Computed values

rev-vdW-DF2 predicts that EtCp adsorbed on Rh(211) has a shortest bond from adsorbate C to surface Rh of 2.17 Å and a longest C-C bond length within the adsorbate of 1.52 Å.